Computed values

The band of the bend of CH bonded to two C and Ru (mixed with the C-C stretch of CH bonded to two C and Ru; the 4th highest in wavenumber of 8 such; 2 modes per cell) at the reacting site after the step Ru(chd)(CO)3 → Ru(chd)(CO)2* + CO (chd = 1,3-cyclohexadiene) on hydroxylated (101) face of α-cristobalite SiO₂ with 4.9 OH nm⁻² present as single silanols (1.6 nm² cell) was studied in r²SCAN+rVV10 (remark: the product may have lower forms), where its contribution of the assigned motion to the band equals 56 %.